Calculations on the (001) surface of SrZn (space group Pnma) (15.5 Å film) with r2SCAN yield a density of states within about 0.2 eV of the Fermi level of 0.810 states/eV per atom.

Calculations on a (001) film of NiHfSc (thickness: approx. 8 Å, indexing: ordered cell, substitution: Si for outermost Sc) with PBEsol (remark: doubtful: the average over energy may be far from the value at the Fermi level itself, and can even change the other way) yield a density of states within about 0.2 eV of the Fermi level of 0.831 states/eV per atom.

With PBEsol, we obtain for Co2ZrMg (space group #225) a density of states within about 0.2 eV of the Fermi level of 0.414 states/eV per atom, a mean Fermi velocity of 3.456 10⁵ m/s, a shear modulus (Hill average) of 71.70 GPa, a Young's modulus (Hill average) of 184.7 GPa, an elastic constant C11 of 227.5 GPa and an elastic constant C12 of 103.8 GPa.

Calculations on Mg4Au2In (space group R-3m) with r2SCAN+SOC yield a density of states within about 0.2 eV of the Fermi level of 0.327 states/eV per atom.

With PBEsol, we obtain for the (10-10) surface of Ti6Bi2P (space group P-62m) (12.5 Å film) a density of states within about 0.2 eV of the Fermi level of 0.879 states/eV per atom.

Calculations on the (001) surface of In2BiTe (space group Cmcm) (12.3 Å film) with PBEsol (remark: doubtful) yield a density of states within about 0.2 eV of the Fermi level of 0.306 states/eV per atom.

With LDA, we obtain for GaInYLa (space group #99) a density of states within about 0.2 eV of the Fermi level of 0.618 states/eV per atom and a mean Fermi velocity of 3.564 10⁵ m/s.

With PBEsol, we obtain for a (110) film of In2MgSr3 (around 9 angstroms thick, outermost indium swapped out for cadmium) (remark: doubtful) a density of states within about 0.2 eV of the Fermi level of 0.920 states/eV per atom.

Calculations on the (11-20) surface of Au5CuSn6 (space group P-31m) (7.4 Å film) with PBEsol (remark: doubtful) yield a density of states within about 0.2 eV of the Fermi level of 0.539 states/eV per atom.

Calculations on GaNi8Pt2(100) (space group #12) (12.3 Å thick film) with mTASK yield a density of states within about 0.2 eV of the Fermi level of 0.855 states/eV per atom, a spin polarisation near the Fermi level of -65.53 % and a largest spin moment on one atom of 0.853 μB.

Calculations on the (100) surface of Pt5Al (space group C2/m) (11.5 Å film) with BEEF-vdW yield a density of states within about 0.2 eV of the Fermi level of 0.825 states/eV per atom.

With HSE06, we obtain for Ti2HfC2N (space group #156) a density of states within about 0.2 eV of the Fermi level of 0.160 states/eV per atom.